DFT results

zincite (zinc monoxide), Ag-Na pair (Ag_Zn–Na_Zn), charge -1, spin 1/2, about Cs symmetry, nucleus: Na with 4 O at 2.17 to 2.25 Å, part of the defect, 2.96 Å from the atom with the most spin / PBEsol on HSE06 geometries (remark: sensitive to the k-mesh) / sodium-23 electric quadrupole coupling constant eQV_zz/h: 1.37 MHz / integrated spin magnetization in the atom's Voronoi volume: 0.004 electrons